First-principles data

At the rev-vdW-DF2//r2SCAN+rVV10 level, the reaction NH3(g) → NH2* + H* (dissociative adsorption; NH2 goes to the Ga atom and H to the N atom) at two bonded surface atoms (bare Ga and bare N) on clean GaN(10-10) with one Sc atom substituted at the nearest same-type surface site not bonded to the reaction site (1.32 nm² surface cell) (remark: r2SCAN+rVV10 missed its lab check on barriers; the adsorbed state is at another site) shows an activation barrier from the adsorbed state of 0.92 eV.
According to rev-vdW-DF2, the elementary step cyclo[CH2CH2CH2CH2CH2CH2CH2CH]* → cyclo[CH2CH2CH2CH2CH2CH2CHCH]* + H* on the Rh(211) surface (remark: not checked against measurements) has an energy change of the surface reaction, each species adsorbed on its own of -0.66 eV.